Computed values

According to ωB97M-V//r²SCAN+rVV10, a full inhibitor layer of CF3COOH (bound by CF3COOH + OH* → C2O2F3* + H2O) on amorphous SiO2 with 4.1 OH per 100 Å² of surface (surface cell area 1.45 nm², 3.4 molecules nm⁻²) (remark: r2SCAN+rVV10 missed its lab check on layers' densities and losses; one patch of a glass that a learned potential made; the slab has a lower form) has a mean ΔE_rxn per molecule of 0.07 eV and a ΔE for re-adding the most weakly bound molecule to the layer of 0.21 eV.

According to r²SCAN+rVV10, a full inhibitor layer of methoxytrimethylsilane (bound by SiMe3(OMe) + H* → SiC3H9* + CH4O) on amorphous Al2O3 with 7.2 OH per 100 Å² of surface (surface cell area 1.11 nm², 2.7 molecules nm⁻²) (remark: this method missed its lab check on layers' densities and losses; one patch of a glass that a learned potential made; sensitive to the site; the slab has a lower form; this layer may not form) has a mean ΔE_rxn per molecule of -0.50 eV and a ΔE for re-adding the most weakly bound molecule to the layer of -0.49 eV.

At the rev-vdW-DF2//r²SCAN+rVV10 level, a full inhibitor layer of hexamethyldisilazane (bound by SiMe3(NHSiMe3) → SiC3H10N* + SiC3H9*) on bare Mo(110) (1.54 nm² cell, 1.3 molecules per nm²) (remark: r2SCAN+rVV10 missed its lab check on layers' densities and losses) shows a mean ΔE_rxn per molecule of -2.25 eV and a ΔE for re-adding the most weakly bound molecule to the layer of -2.23 eV.

At the optB88-vdW//r²SCAN+rVV10 level, a full inhibitor layer of 2,2,6,6-tetramethyl-3,5-heptanedione (enol) (bound by Hthd → C11H19O2* + ½ H2) on W(110) (clean surface) (surface cell area 1.48 nm², 1.3 molecules nm⁻²) (remark: r2SCAN+rVV10 missed its lab check on layers' densities and losses; this form may be reached only by further steps) shows a mean ΔE_rxn per molecule of -3.31 eV and a ΔE for re-adding the most weakly bound molecule to the layer of -3.38 eV.

At the optB88-vdW//r²SCAN+rVV10 level, a full inhibitor layer of iodoethane (bound by EtI → C2H5* + I*) on amorphous HfO2 with 6.7 OH per nm² (1.19 nm² cell, 1.7 molecules per nm²) (remark: r2SCAN+rVV10 missed its lab check on layers' densities and losses; one patch of a glass that a learned potential made) shows a mean ΔE_rxn per molecule of -1.22 eV and a ΔE for re-adding the most weakly bound molecule to the layer of -1.18 eV.

According to optB88-vdW//r²SCAN+rVV10, a full inhibitor layer of benzaldehyde (bound by benzaldehyde → C7H5O* + ½ H2) on Cu(111) (clean surface) (surface cell area 1.48 nm², 4.7 molecules nm⁻²) (remark: r2SCAN+rVV10 missed its lab check on layers' densities and losses; the full layer is unfavourable at 200 °C and 100 Pa; this layer may not form) has a mean ΔE_rxn per molecule of -0.25 eV and a ΔE for re-adding the most weakly bound molecule to the layer of -0.04 eV.

At the RPBE//r²SCAN+rVV10 level, a full inhibitor layer of trimethoxy(phenyl)silane (bound by SiPh(OMe)3 → SiC8H11O2* + CH3O*) on bare TiN(100) slab (surface cell area 1.78 nm², 1.1 molecules nm⁻²) (remark: r2SCAN+rVV10 missed its lab check on layers' densities and losses; the full layer's count is a toss-up) shows a mean ΔE_rxn per molecule of 0.74 eV and a ΔE for re-adding the most weakly bound molecule to the layer of 0.64 eV.

At the ωB97M-V//r²SCAN+rVV10 level, a full inhibitor layer of pivalic acid (bound by tBuCOOH + NH2* → C5H9O2* + NH3) on amorphous Si3N4 with 4.3 NH2 and 4.3 NH per nm² (1.16 nm² cell, 3.4 molecules per nm²) (remark: r2SCAN+rVV10 missed its lab check on layers' densities and losses; one patch of a glass that a learned potential made; the slab has a lower form) shows a mean ΔE_rxn per molecule of -0.73 eV and a ΔE for re-adding the most weakly bound molecule to the layer of -0.50 eV.

At the optB88-vdW//r²SCAN+rVV10 level, a full inhibitor layer of aniline (bound by aniline → C6H6N* + ½ H2) on (2×2) oxygen-covered Ru(0001) surface (¼ ML in threefold hcp sites) (surface cell area 1.76 nm², 4.0 molecules nm⁻²) (remark: r2SCAN+rVV10 missed its lab check on layers' densities and losses) shows a mean ΔE_rxn per molecule of -1.07 eV and a ΔE for re-adding the most weakly bound molecule to the layer of -1.05 eV.

According to r²SCAN+rVV10, a full inhibitor layer of aniline (bound by aniline → C6H6N* + H*, opening a bond of the surface) on Si(100)-2×1:H, with a single H on every dimer atom (surface cell area 1.18 nm², 3.4 molecules nm⁻²) (remark: this method missed its lab check on layers' densities and losses; this layer may not form) has a mean ΔE_rxn per molecule of -0.61 eV and a ΔE for re-adding the most weakly bound molecule to the layer of -0.51 eV.

At the RPBE//r²SCAN+rVV10 level, a full inhibitor layer of butanethiol (bound by BuSH → C4H9S* + ½ H2) on Co(0001) (clean surface) (surface cell area 1.47 nm², 6.1 molecules nm⁻²) (remark: r2SCAN+rVV10 missed its lab check on layers' densities and losses) shows a mean ΔE_rxn per molecule of -0.39 eV and a ΔE for re-adding the most weakly bound molecule to the layer of 0.24 eV.

At the r²SCAN+rVV10 level, a full inhibitor layer of acetic acid (bound by AcOH + OH* → C2H3O2* + H2O) on hydroxylated monoclinic ZrO2(-111), with 4.5 bridging OH per nm² (1.33 nm² cell, 4.5 molecules per nm²) (remark: this method missed its lab check on layers' densities and losses) shows a mean ΔE_rxn per molecule of -0.83 eV and a ΔE for re-adding the most weakly bound molecule to the layer of -0.29 eV.